First-principles data

[r²SCAN] MnFeIrO6 (P-31c): theoretical bandgap energy = 0.00 eV
[GGA-PBE] Tl2NiMnO6 (P21/c): V/N = 11.3 A^3/atom
[r2SCAN+U] EuNBr (C2/m): valence energy difference E(3+) − E(2+) = 0.37 eV per ion, volume contraction on going from the divalent to the trivalent state = 10.1 %
[r2SCAN+rVV10] CsCaAu3Bi2 (P-3m1): V/N = 36.8 A^3/atom
[GGA-PBE] TiCr2Si6 (C222): V/N = 12.7 A^3/atom
[r2SCAN+rVV10] KNi2AlO6 (P63/mcm): density = 3.63 g/cm3, energy relative to competing phases = 19 meV atom⁻¹, E_coh = 4.93 eV per atom
[GGA-PBE] Mn3W2O12 (P-3): formation energy per atom = -1.77 eV per atom
[the RPA on formation and cohesion (on PBEsol's orbitals)] RbSH (P21/m): ΔEf^RPA = -0.92 eV per atom, cohesive energy in the random-phase approximation = 2.85 eV per atom; vs observed: RbSH (R-3m): formation enthalpy = -62.4 kcal/mol (298 K)
[PBE0] B2SO6 (P43212): V/N = 10.6 A^3/atom
[r²SCAN] MoB (Pnma): density = 8.59 g/cm3, energy relative to competing phases = 27 meV atom⁻¹, E_coh = 6.41 eV per atom, electronic density of states at the Fermi level N(EF) = 0.46 per eV per atom; vs observed: MoB (α, tetragonal, I41/amd): density = 8.77 g/cm³ (theoretical density)
[r²SCAN] CuAl2-type dimolybdenum boride, (101) face: work function = 4.02 eV
[r2SCAN+U] NiMnFeO4 (Imma): net spin moment = 0.14 μB/atom
[GGA-PBE] Sc10GaO9 (R-3m): density = 4.58 g/cm3, energy relative to competing phases = 79 meV atom⁻¹, E_coh = 6.25 eV per atom, electronic density of states at the Fermi level N(EF) = 0.42 per eV per atom
[r2SCAN0] corundum (alumina): net spin moment = 0.00 μB/atom
[r2SCAN+rVV10] Cs4Fe2O5 (C2): density = 5.03 g/cm3, E_coh = 4.14 eV per atom
[r2SCAN+rVV10] Eu3Pt3Si2P (P-62m): shear elastic modulus = 39 GPa, modulus of elasticity = 104 GPa